{"formula": "GaSe2", "sg": "P1", "case": "+2.4% uniaxial strain along [100]", "xc": "M08-HX", "calculated Eg (direct) [eV]": 4.090}
{"formula": "LaF3", "sg": "P63/mmc", "xc": "GW (G₀W₀@PBEsol)", "calculated Eg (direct) [eV]": 10.77, "median energy of optical transitions [eV]": 16.21, "observed": "LaF3 (P-3c1): band gap = 10.0 eV (approximate value)"}
{"formula": "In2Ga2S3Te", "sg": "Pm", "xc": "revPBE0", "calculated Eg (direct) [eV]": 2.529}
{"formula": "Mg2GeO4", "sg": "I-42d", "case": "-3% biaxial strain in the (001) plane", "xc": "DD-r2SCANH", "calculated Eg (direct) [eV]": 7.040, "observed": "Mg2GeO4 (spinel, Fd-3m): optical gap = 5.1 eV (film, spectroscopic ellipsometry)"}